Relaxed structures from a DFT study of an O vacancy near the interface of amorphous Al2O3 on β-Ga2O3(-201)

They can include metastable forms and reference structures, such as a clean host or a free molecule. Learned potentials proposed many of the starting structures, and made any amorphous part.

A periodic cell (Al48Ga60O161, charge +2), relaxed in HSE06:
269
Lattice="10.5862 0 0 0.3246 10.5813 0 0 0 25.3893" pbc="T T T"
Ga 5.983 8.634 0.04
Al 0.481 9.885 0.008
Ga 3.696 6.629 0.217
Ga 7.854 0.103 0.42
Ga 9.897 2.209 0.351
Ga 1.736 4.22 0.361
O 5.468 6.912 0.735
O 3.413 4.825 0.791
O 1.038 2.639 0.982
O 0.45 5.491 1.014
O 7.617 9.022 0.959
O 8.425 6.099 1.146
O 4.782 9.929 1.072
O 9.607 0.432 1.151
O 6.213 3.992 1.183
O 6.68 1.401 1.265
O 3.888 1.869 1.257
O 2.626 7.672 1.264
O 10.504 8.464 1.29
O 1.86 10.399 1.299
O 8.789 3.345 1.364
Ga 6.448 5.87 2.015
Ga 4.341 3.744 2.097
Ga 2.087 1.589 2.215
Ga 1.054 7.164 2.231
Ga 8.699 8 2.161
Ga 3.224 9.255 2.157
Ga 5.07 0.774 2.442
Ga 7.277 2.879 2.52
Ga 9.373 4.928 2.465
Ga 10.859 10.088 2.612
O 2.757 3.201 3.145
O 4.935 5.304 3.115
O 7.122 7.346 3.121
O 9.906 6.694 3.243
O 3.323 0.358 3.299
O 5.512 2.504 3.346
O 0.628 1.074 3.447
O 7.68 4.616 3.362
O 2.083 6.017 3.42
O 4.3 8.166 3.404
O 1.494 8.815 3.399
O 9.258 9.436 3.415
O 10.528 3.902 3.529
O 6.473 10.229 3.498
O 8.344 1.744 3.603
Ga 3.786 6.486 3.965
Ga 5.995 8.515 4.011
Ga 1.655 4.35 4.059
Ga 7.807 0.079 4.159
Ga 10.024 2.249 4.157
Ga 9.768 6.873 5.121
Ga 3.203 0.507 5.16
Ga 5.389 2.638 5.211
Ga 7.575 4.762 5.216
Ga 1.391 8.945 5.243
O 4.904 0.948 5.716
O 9.283 5.199 5.718
O 0.858 7.273 5.737
O 7.087 3.076 5.752
O 3.074 9.421 5.751
O 1.504 4.479 5.929
O 3.676 6.597 5.871
O 8.624 8.046 5.947
O 5.871 8.696 5.896
O 7.697 0.251 5.998
O 2.078 1.702 5.979
O 9.891 2.387 6.001
O 4.241 3.832 5.964
O 6.425 5.951 5.961
O 10.807 10.16 5.984
Ga 0.514 1.131 6.988
Ga 8.115 2.028 7.019
Ga 2.686 3.25 6.976
Ga 10.302 4.144 6.992
Ga 4.861 5.383 6.951
Ga 1.906 6.234 6.958
Ga 7.062 7.489 6.956
Ga 4.104 8.351 6.951
Ga 9.243 9.583 6.979
Ga 6.261 10.483 6.978
O 9.324 0.783 8.007
O 6.548 1.454 8.01
O 0.931 2.911 8.01
O 8.738 3.579 8.015
O 3.108 5.031 7.998
O 0.353 5.666 8.009
O 5.278 7.13 7.989
O 2.526 7.784 7.965
O 7.463 9.234 7.988
O 4.715 9.901 7.984
O 1.542 0.072 8.236
O 3.723 2.204 8.236
O 5.896 4.332 8.238
O 8.088 6.433 8.228
O 10.27 8.533 8.233
Ga 3.239 0.517 8.77
Ga 5.407 2.656 8.799
Ga 7.586 4.769 8.806
Ga 9.782 6.856 8.793
Ga 1.383 8.967 8.778
Ga 7.352 9.373 9.843
Ga 9.211 0.917 9.856
Ga 0.813 3.058 9.865
Ga 2.991 5.172 9.858
Ga 5.177 7.262 9.852
O 0.308 1.383 10.429
O 6.861 7.706 10.435
O 9.031 9.829 10.43
O 2.5 3.503 10.454
O 4.67 5.604 10.47
O 3.112 0.666 10.641
O 4.012 8.445 10.65
O 1.246 9.104 10.645
O 6.199 10.579 10.625
O 8.073 2.114 10.667
O 5.307 2.797 10.679
O 10.255 4.242 10.686
O 7.501 4.9 10.683
O 1.854 6.34 10.723
O 9.674 6.996 10.67
Ga 1.338 0.324 11.643
Ga 6.498 1.535 11.631
Ga 4.641 10.001 11.617
Ga 3.525 2.432 11.685
Ga 8.698 3.659 11.668
Ga 5.727 4.542 11.708
Ga 0.271 5.784 11.703
Ga 7.901 6.649 11.699
Ga 2.454 7.906 11.675
Ga 10.08 8.763 11.659
O 4.721 1.179 12.691
O 1.965 1.866 12.698
O 6.966 3.312 12.741
O 6.335 6.089 12.698
O 8.526 8.19 12.682
O 2.841 9.661 12.666
O 10.687 10.318 12.659
O 4.164 3.969 12.754
O 9.138 5.442 12.802
O 0.668 7.569 12.794
O 7.506 0.486 12.885
O 9.733 2.62 12.923
O 5.665 8.944 12.868
O 1.301 4.736 12.964
O 3.456 6.895 13.021
Ga 9.208 0.938 13.391
Ga 2.989 5.195 13.446
Ga 7.361 9.375 13.408
Ga 0.819 3.058 13.52
Ga 5.186 7.283 13.481
Al 2.703 9.854 14.413
Al 4.629 1.197 14.464
Al 6.955 3.382 14.517
Al 9.157 5.506 14.597
Al 0.506 7.754 14.573
O 4.37 10.183 14.941
O 6.21 1.815 14.998
O 1.21 0.406 15.138
O 8.571 3.895 15.105
O 2.089 8.365 15.146
O 8.988 1.078 15.247
O 5.816 4.588 15.214
O 0.207 6.049 15.154
O 3.492 2.338 15.273
O 5.341 7.356 15.334
O 7.22 9.488 15.265
O 0.784 3.217 15.416
O 3.021 5.056 15.37
O 8.068 6.647 15.426
O 9.94 8.864 15.369
Al 4.292 3.856 15.781
Al 1.811 1.839 16.015
Al 7.187 0.709 16.145
Al 6.486 6.145 16.101
Al 5.513 9.05 16.136
Al 10.424 10.461 16.183
Al 1.497 5.363 16.283
Al 9.334 2.796 16.417
Al 8.462 8.347 16.405
Al 2.299 8.442 16.937
O 5.579 0.102 17.028
O 7.693 2.334 17.103
O 10.58 1.521 17.18
O 8.647 10.234 17.238
O 1.556 6.88 17.296
O 6.739 7.934 17.299
O 3.914 9.082 17.255
O 0.995 9.584 17.425
O 2.554 1.127 17.531
O 4.722 3.599 17.493
O 7.018 5.086 17.539
O 9.613 4.304 17.635
O 9.425 7.286 17.625
O 1.907 4.28 17.792
Al 4.03 0.153 17.888
Al 8.557 5.815 18.111
Al 6.492 3.369 18.197
Al 1.011 0.54 18.291
Al 3.513 4.119 18.667
Al 0.374 4.184 18.733
Al 0.372 7.507 18.686
Al 7.707 0.424 18.84
O 6.445 1.713 19.07
Al 6.705 8.059 19.088
O 3.946 5.577 19.513
O 10.742 5.786 19.523
O 7.736 6.599 19.563
O 2.092 7.991 19.564
O 4.264 0.392 19.651
O 4.974 8.207 19.689
O 7.544 9.476 19.683
O 1.115 0.218 19.944
O 9.055 0.67 19.894
O 0.502 2.867 19.856
O 3.406 2.895 19.947
O 10.309 8.61 19.914
O 5.831 3.844 20.043
Al 3.532 7.168 20.093
Al 5.106 2.041 20.195
Al 4.427 9.612 20.725
Al 1.226 9.15 20.829
Al 10.457 1.252 20.904
Al 1.932 2.978 20.89
Al 9.045 9.556 20.869
Al 5.083 5.231 21.016
Al 0.336 5.765 21.294
Al 8.057 6.43 21.296
O 1.697 4.617 21.623
O 4.086 6.732 21.735
O 2.929 9.364 21.715
O 9.255 5.149 21.772
O 6.415 6.19 21.835
O 5.489 1.6 21.908
O 8.664 7.965 21.88
O 10.585 10.213 21.902
O 1.536 1.752 21.994
O 0.931 7.258 21.967
O 5.549 9.31 22.026
O 9.465 2.168 22.22
O 8.137 10.498 22.297
O 4.389 4.232 22.422
Al 6.155 0.065 22.699
Al 5.5 7.579 22.73
Al 8.892 3.689 22.9
Al 5.585 3.046 22.96
Al 2.783 4.764 23.047
Al 9.258 0.6 23.219
O 7.173 3.66 23.466
Al 3.128 9.377 23.519
Al 8.644 8.233 23.636
Al 1.755 1.699 23.713
Al 1.026 7.318 23.7
O 6.924 7.872 23.901
O 3.075 0.497 24.083
O 2.195 3.408 24.064
O 2.299 6.098 24.138
O 4.305 8.124 24.109
O 9.902 6.993 24.196
O 1.552 8.909 24.225
O 0.24 0.993 24.346
O 9.757 4.121 24.381
O 9.426 9.675 24.371
O 6.184 10.459 24.441
O 5.281 2.366 24.515
O 8.263 1.624 24.66
Al 4.486 0.871 25.196
Al 6.873 2.813 25.248
Al 9.619 5.629 25.281

A periodic cell (Al48Ga60O161, charge +1, net moment 1 μB), relaxed in HSE06:
269
Lattice="10.5862 0 0 0.3246 10.5813 0 0 0 25.3893" pbc="T T T"
Al 0.451 9.935 0.025
Ga 5.964 8.684 0.109
Ga 3.665 6.661 0.221
Ga 7.821 0.148 0.415
Ga 9.867 2.246 0.362
Ga 1.677 4.237 0.453
O 3.365 4.859 0.818
O 5.438 6.946 0.765
O 7.6 9.077 1.016
O 0.98 2.665 1.077
O 0.393 5.521 1.069
O 4.762 9.958 1.102
O 9.581 0.465 1.172
O 3.881 1.913 1.242
O 6.2 4.021 1.161
O 8.388 6.139 1.164
O 6.646 1.438 1.258
O 2.604 7.697 1.288
O 10.482 8.495 1.31
O 1.838 10.429 1.319
O 8.805 3.388 1.407
Ga 6.443 5.892 2.01
Ga 4.332 3.765 2.083
Ga 2.069 1.603 2.235
Ga 1.033 7.194 2.249
Ga 8.681 8.031 2.18
Ga 3.211 9.281 2.159
Ga 5.063 0.796 2.417
Ga 7.263 2.903 2.48
Ga 9.371 4.951 2.474
Ga 10.837 10.111 2.626
O 4.928 5.318 3.114
O 7.106 7.368 3.139
O 2.751 3.218 3.153
O 3.31 0.388 3.299
O 5.501 2.526 3.337
O 9.889 6.718 3.261
O 7.663 4.637 3.361
O 2.067 6.034 3.433
O 4.28 8.19 3.42
O 1.476 8.834 3.41
O 9.245 9.456 3.443
O 0.613 1.082 3.48
O 6.448 10.259 3.512
O 8.318 1.771 3.603
O 10.514 3.932 3.568
Ga 3.778 6.499 3.955
Ga 5.98 8.538 4.01
Ga 10.001 2.269 4.149
Ga 1.65 4.362 4.067
Ga 7.787 0.107 4.154
Ga 9.762 6.874 5.132
Ga 3.199 0.511 5.157
Ga 5.384 2.64 5.196
Ga 7.567 4.761 5.209
Ga 1.386 8.946 5.249
O 4.896 0.955 5.722
O 9.269 5.203 5.732
O 0.853 7.274 5.746
O 7.076 3.079 5.759
O 3.07 9.426 5.754
O 1.502 4.479 5.937
O 3.673 6.595 5.868
O 5.866 8.698 5.899
O 7.689 0.254 5.999
O 2.073 1.702 5.979
O 9.879 2.386 6.001
O 4.236 3.828 5.962
O 6.42 5.948 5.964
O 8.619 8.045 5.957
O 10.802 10.156 5.993
Ga 4.857 5.377 6.944
Ga 4.104 8.344 6.942
Ga 0.509 1.128 6.981
Ga 8.108 2.024 7.016
Ga 2.685 3.245 6.973
Ga 10.295 4.138 6.988
Ga 1.905 6.226 6.956
Ga 7.058 7.484 6.953
Ga 9.237 9.582 6.979
Ga 6.257 10.48 6.975
O 9.318 0.774 8.003
O 6.543 1.446 8.011
O 0.926 2.9 8.002
O 8.735 3.57 8.015
O 3.107 5.02 7.998
O 0.353 5.656 8.005
O 5.278 7.118 7.985
O 2.529 7.775 7.957
O 7.46 9.226 7.989
O 4.716 9.888 7.98
O 1.541 0.063 8.228
O 3.719 2.193 8.231
O 5.89 4.323 8.233
O 8.086 6.426 8.225
O 10.27 8.525 8.231
Ga 3.241 0.502 8.758
Ga 5.402 2.647 8.793
Ga 7.581 4.761 8.795
Ga 9.783 6.846 8.784
Ga 1.386 8.957 8.766
Ga 5.185 7.227 9.847
Ga 7.359 9.344 9.843
Ga 9.211 0.893 9.851
Ga 0.813 3.027 9.855
Ga 2.991 5.139 9.859
O 0.313 1.349 10.415
O 2.501 3.466 10.442
O 6.869 7.674 10.431
O 9.04 9.802 10.424
O 4.673 5.57 10.463
O 3.131 0.619 10.627
O 8.054 2.086 10.638
O 4.022 8.396 10.65
O 1.27 9.074 10.631
O 6.201 10.544 10.621
O 5.293 2.77 10.673
O 10.252 4.216 10.66
O 7.495 4.879 10.67
O 1.851 6.312 10.703
O 9.684 6.975 10.659
Ga 1.363 0.264 11.613
Ga 6.493 1.504 11.624
Ga 8.685 3.637 11.633
Ga 10.095 8.723 11.646
Ga 4.65 9.955 11.612
Ga 3.538 2.402 11.68
Ga 5.703 4.516 11.717
Ga 0.273 5.752 11.691
Ga 7.906 6.616 11.697
Ga 2.466 7.852 11.678
O 1.988 1.797 12.65
O 10.712 10.273 12.627
O 4.741 1.152 12.697
O 6.945 3.282 12.714
O 6.34 6.05 12.701
O 8.54 8.16 12.667
O 2.881 9.601 12.659
O 9.716 2.568 12.842
O 4.141 3.946 12.761
O 9.137 5.418 12.774
O 0.697 7.542 12.778
O 7.51 0.444 12.863
O 1.3 4.68 12.92
O 5.678 8.892 12.856
O 3.459 6.826 13.03
Ga 9.222 0.884 13.338
Ga 0.818 2.984 13.401
Ga 7.37 9.333 13.4
Ga 2.95 5.145 13.525
Ga 5.185 7.238 13.483
Al 2.789 9.75 14.414
Al 4.683 1.172 14.477
Al 6.959 3.366 14.485
Al 9.161 5.496 14.583
Al 0.56 7.697 14.573
O 4.447 10.143 14.937
O 6.277 1.782 15.003
O 8.582 3.865 15.033
O 1.288 0.262 15.129
O 0.213 6.019 15.084
O 2.159 8.27 15.147
O 9.071 0.997 15.185
O 0.754 2.954 15.25
O 5.805 4.545 15.235
O 3.543 2.294 15.303
O 5.36 7.335 15.332
O 7.261 9.476 15.254
O 2.898 4.962 15.428
O 8.071 6.659 15.38
O 9.99 8.79 15.393
Al 4.248 3.854 15.843
Al 1.852 1.713 15.977
Al 7.304 0.645 16.08
Al 6.519 6.143 16.084
Al 5.556 9.036 16.149
Al 9.598 2.765 16.217
Al 10.49 10.388 16.176
Al 1.279 5.258 16.419
Al 8.499 8.29 16.432
Al 2.332 8.373 16.945
O 7.895 2.281 17.032
O 5.649 0.103 17.057
O 0.092 1.426 17.123
O 10.258 4.301 17.123
O 3.951 9.06 17.244
O 8.71 10.219 17.228
O 1.491 6.862 17.306
O 6.743 7.959 17.306
O 1.038 9.518 17.447
O 2.61 1.07 17.522
O 4.821 3.638 17.54
O 7.076 5.095 17.506
O 9.362 7.249 17.712
Al 4.089 0.133 17.911
Al 6.688 3.323 17.88
O 2.043 4.316 17.929
Al 1.073 0.486 18.286
Al 8.461 5.852 18.402
Al 0.377 4.207 18.724
Al 3.603 4.176 18.733
Al 0.373 7.514 18.699
Al 7.745 0.542 18.8
O 6.493 1.966 19.067
Al 6.662 8.2 19.099
O 0.215 5.814 19.545
O 4.141 5.576 19.639
O 2.12 7.975 19.593
O 4.342 0.443 19.656
O 7.558 6.747 19.681
O 4.951 8.324 19.691
O 7.532 9.616 19.662
O 1.133 0.224 19.95
O 9.074 0.737 19.886
O 0.527 2.885 19.856
O 10.309 8.64 19.924
O 3.477 2.947 19.996
Al 3.6 7.198 20.107
Al 5.16 2.093 20.296
Al 4.428 9.7 20.781
Al 10.483 1.308 20.896
Al 1.96 3.037 20.891
Al 1.23 9.159 20.851
Al 9.041 9.627 20.866
O 5.801 3.724 20.969
Al 5.018 5.305 21.329
Al 0.324 5.814 21.311
Al 7.994 6.498 21.384
O 1.664 4.649 21.682
O 9.239 5.239 21.818
O 4.085 6.87 21.781
O 2.918 9.44 21.751
O 8.637 8.043 21.907
O 10.58 10.269 21.904
O 5.391 1.482 21.967
O 1.561 1.802 21.993
O 6.401 6.257 22.035
O 0.905 7.319 21.992
O 5.548 9.324 22.07
O 9.484 2.225 22.233
O 8.132 10.561 22.309
Al 6.15 0.076 22.75
Al 5.605 3.144 22.77
O 4.279 4.413 22.755
Al 5.482 7.652 22.814
Al 8.884 3.747 22.904
Al 9.251 0.658 23.218
Al 2.644 4.766 23.187
O 7.186 3.707 23.492
Al 3.103 9.418 23.551
Al 1.728 1.719 23.715
Al 0.976 7.378 23.724
Al 8.621 8.297 23.662
O 6.913 7.965 23.975
O 3.051 0.534 24.112
O 2.052 3.414 24.16
O 2.197 6.148 24.211
O 9.861 7.049 24.229
O 4.267 8.168 24.169
O 1.521 8.961 24.248
O 0.222 1.029 24.367
O 5.272 2.416 24.405
O 9.741 4.168 24.404
O 9.405 9.732 24.39
O 6.19 10.498 24.498
O 8.253 1.673 24.675
Al 4.489 0.971 25.153
Al 6.817 2.88 25.152
Al 9.581 5.671 25.297

A periodic cell (Al48Ga60O161), relaxed in HSE06:
269
Lattice="10.5862 0 0 0.3246 10.5813 0 0 0 25.3893" pbc="T T T"
Al 0.465 9.951 0.025
Ga 5.969 8.695 0.105
Ga 3.672 6.665 0.218
Ga 7.834 0.155 0.42
Ga 9.875 2.261 0.351
Ga 1.687 4.24 0.452
O 3.373 4.863 0.826
O 5.445 6.952 0.765
O 7.605 9.087 1.021
O 0.981 2.677 1.088
O 0.4 5.525 1.071
O 4.763 9.96 1.104
O 9.594 0.474 1.173
O 3.885 1.917 1.24
O 6.208 4.025 1.16
O 8.395 6.143 1.165
O 6.651 1.439 1.264
O 2.612 7.698 1.294
O 10.488 8.5 1.316
O 1.846 10.435 1.322
O 8.813 3.391 1.414
Ga 6.448 5.896 2.008
Ga 4.338 3.767 2.085
Ga 2.073 1.606 2.234
Ga 8.687 8.035 2.178
Ga 3.217 9.284 2.16
Ga 1.038 7.197 2.251
Ga 5.068 0.798 2.412
Ga 7.268 2.906 2.479
Ga 9.376 4.954 2.477
Ga 10.842 10.114 2.626
O 4.935 5.322 3.115
O 7.112 7.372 3.138
O 2.758 3.219 3.157
O 3.315 0.392 3.299
O 5.503 2.531 3.335
O 9.892 6.721 3.263
O 7.667 4.641 3.362
O 2.072 6.035 3.432
O 4.287 8.192 3.419
O 1.481 8.837 3.414
O 9.25 9.46 3.444
O 0.618 1.084 3.482
O 6.453 10.261 3.51
O 8.322 1.771 3.602
O 10.519 3.934 3.571
Ga 3.783 6.501 3.956
Ga 5.985 8.541 4.011
Ga 1.655 4.363 4.069
Ga 7.79 0.109 4.156
Ga 10.005 2.271 4.15
Ga 9.76 6.877 5.136
Ga 3.199 0.516 5.158
Ga 5.383 2.643 5.195
Ga 7.566 4.763 5.211
Ga 1.385 8.951 5.254
O 4.899 0.956 5.715
O 9.269 5.203 5.728
O 0.855 7.274 5.74
O 3.072 9.428 5.748
O 7.078 3.078 5.751
O 1.501 4.481 5.935
O 3.675 6.599 5.864
O 5.87 8.701 5.897
O 7.691 0.253 5.998
O 2.07 1.705 5.977
O 9.876 2.385 6
O 4.233 3.832 5.954
O 6.419 5.952 5.96
O 8.617 8.047 5.96
O 10.8 10.158 5.997
Ga 4.856 5.378 6.947
Ga 4.103 8.347 6.941
Ga 0.507 1.131 6.99
Ga 8.108 2.024 7.017
Ga 2.683 3.247 6.977
Ga 10.292 4.139 6.99
Ga 1.903 6.228 6.957
Ga 7.057 7.485 6.961
Ga 9.236 9.584 6.991
Ga 6.258 10.479 6.974
O 2.525 7.78 7.948
O 9.314 0.776 8.009
O 6.544 1.445 8
O 0.918 2.9 7.998
O 8.729 3.573 8.009
O 3.106 5.022 7.989
O 0.348 5.66 7.999
O 5.278 7.123 7.979
O 7.459 9.226 7.994
O 4.714 9.892 7.97
O 1.545 0.06 8.223
O 3.725 2.186 8.214
O 5.895 4.316 8.218
O 8.087 6.42 8.222
O 10.273 8.519 8.227
Ga 3.243 0.502 8.764
Ga 5.405 2.643 8.792
Ga 7.578 4.759 8.806
Ga 9.78 6.845 8.795
Ga 1.385 8.957 8.774
Ga 5.176 7.24 9.848
Ga 9.198 0.899 9.867
Ga 0.792 3.034 9.858
Ga 2.984 5.142 9.858
Ga 7.352 9.349 9.858
O 0.309 1.348 10.404
O 2.493 3.46 10.403
O 4.675 5.574 10.431
O 6.865 7.672 10.424
O 9.04 9.797 10.417
O 3.13 0.624 10.624
O 8.039 2.094 10.644
O 10.216 4.224 10.637
O 4.011 8.425 10.62
O 1.262 9.078 10.633
O 6.192 10.55 10.624
O 5.299 2.758 10.656
O 7.477 4.879 10.675
O 1.834 6.324 10.673
O 9.672 6.978 10.663
Ga 1.354 0.269 11.624
Ga 6.48 1.512 11.649
Ga 4.644 9.964 11.628
Ga 3.534 2.399 11.661
Ga 8.665 3.644 11.66
Ga 5.699 4.518 11.709
Ga 0.256 5.755 11.684
Ga 7.89 6.619 11.717
Ga 2.461 7.862 11.663
Ga 10.086 8.724 11.669
O 1.98 1.803 12.625
O 10.7 10.283 12.618
O 4.733 1.165 12.716
O 6.924 3.292 12.745
O 4.125 3.951 12.662
O 6.322 6.054 12.701
O 8.523 8.166 12.664
O 2.878 9.604 12.664
O 7.511 0.436 12.849
O 9.706 2.567 12.834
O 1.289 4.667 12.848
O 9.116 5.409 12.782
O 0.686 7.531 12.785
O 5.674 8.89 12.848
O 3.469 6.838 12.95
Ga 9.212 0.89 13.35
Ga 0.814 2.988 13.384
Ga 2.955 5.146 13.437
Ga 7.358 9.338 13.414
Ga 5.167 7.244 13.49
Al 2.797 9.729 14.431
Al 4.666 1.207 14.517
Al 6.886 3.383 14.54
Al 9.143 5.479 14.608
Al 0.567 7.639 14.599
O 4.451 10.151 14.942
O 6.291 1.759 15.015
O 1.292 0.234 15.135
O 8.548 3.858 15.082
O 0.19 5.974 15.114
O 9.07 0.955 15.185
O 0.727 2.889 15.206
O 2.865 5.047 15.242
O 2.168 8.238 15.152
O 3.514 2.306 15.341
O 5.69 4.531 15.274
O 5.35 7.344 15.33
O 7.261 9.47 15.257
O 8.029 6.639 15.374
O 9.989 8.743 15.403
Al 1.847 1.7 15.995
Al 6.461 6.074 16.03
Al 7.32 0.633 16.088
Al 4.018 3.903 16.079
Al 9.659 2.744 16.23
Al 5.567 9.034 16.163
Al 10.5 10.346 16.169
Al 1.355 5.178 16.451
Al 8.485 8.262 16.451
Al 2.343 8.323 16.957
O 5.656 0.099 17.07
O 0.105 1.367 17.111
O 7.964 2.244 17.072
O 10.508 4.165 17.18
O 3.957 9.041 17.247
O 8.718 10.189 17.234
O 1.516 6.804 17.335
O 6.742 8.002 17.324
O 2.642 4.206 17.412
O 1.042 9.466 17.448
O 2.608 1.025 17.53
O 7 5.127 17.488
O 5.012 3.486 17.635
O 9.328 7.213 17.74
Al 4.094 0.126 17.909
Al 6.797 3.308 17.946
Al 1.079 0.435 18.275
Al 8.321 5.859 18.426
Al 3.764 4.129 18.726
Al 0.36 7.445 18.703
Al 7.776 0.533 18.802
Al 10.157 4.212 18.928
O 6.584 1.931 19.142
Al 6.649 8.236 19.102
O 0.298 5.792 19.576
O 2.14 7.977 19.607
O 4.355 0.45 19.659
O 4.168 5.57 19.651
O 7.485 6.772 19.717
O 4.944 8.344 19.697
O 7.547 9.618 19.684
O 1.143 0.224 19.948
O 9.104 0.705 19.894
O 0.409 2.935 19.875
O 10.323 8.613 19.928
O 3.452 2.954 20.001
Al 3.616 7.192 20.099
Al 5.18 2.077 20.286
Al 1.896 3.098 20.821
Al 1.242 9.15 20.842
Al 4.422 9.71 20.783
Al 10.493 1.315 20.889
Al 9.061 9.616 20.858
O 5.793 3.723 20.968
Al 5.029 5.312 21.338
Al 0.362 5.843 21.319
Al 7.997 6.497 21.391
O 1.674 4.668 21.707
O 9.261 5.25 21.831
O 4.104 6.88 21.781
O 2.922 9.457 21.761
O 8.653 8.037 21.912
O 10.595 10.268 21.912
O 5.401 1.483 21.973
O 1.548 1.851 21.956
O 0.928 7.346 22.014
O 6.416 6.245 22.074
O 5.548 9.328 22.074
O 9.474 2.221 22.243
O 8.142 10.541 22.328
Al 6.157 0.075 22.747
Al 5.61 3.147 22.763
O 4.302 4.431 22.779
Al 5.492 7.655 22.814
Al 8.895 3.753 22.903
Al 9.262 0.654 23.211
Al 2.66 4.761 23.191
O 7.195 3.707 23.491
Al 3.111 9.426 23.55
Al 1.73 1.732 23.673
Al 0.99 7.386 23.741
Al 8.632 8.311 23.657
O 6.924 7.982 23.978
O 3.051 0.548 24.099
O 2.065 3.412 24.166
O 2.209 6.147 24.224
O 9.873 7.057 24.239
O 4.275 8.174 24.175
O 1.538 8.967 24.268
O 0.234 1.041 24.362
O 5.276 2.426 24.407
O 9.746 4.164 24.414
O 9.422 9.737 24.4
O 6.185 10.506 24.498
O 8.257 1.678 24.685
Al 4.487 0.984 25.142
Al 6.823 2.885 25.146
Al 9.589 5.675 25.298
